DFT results

## Br adsorbed on clean Mo(110), coverage 7.2 nm⁻², 0.84 nm² cell
r2SCAN+rVV10 results
mean Bader charge before modification of surface Mo bonded to 1 Br of the added atoms: -0.07 e
mean net atomic charge (Bader) after modification, surface Mo with 1 added Br neighbors: 0.16 e
initial mean bond distance to back-bonded Mo neighbors, intact bonds, for surface Mo that takes up 1 added Br: 2.695 Å
average backbond length to Mo after the modification for surface Mo bound to 1 of the added Br (intact backbonds only): 2.686 Å

## 3-atom copper cluster supported on β-Si3N4(10-10) bearing 4.5 NH2 and 4.5 NH per square nanometre, lowest form found, unreacted with the surface
r2SCAN+rVV10 results
remark: this method missed its lab check; may include a change of the surface itself; an atom lies within the surface
energy to remove one atom from the cluster as an isolated adatom: 1.17 eV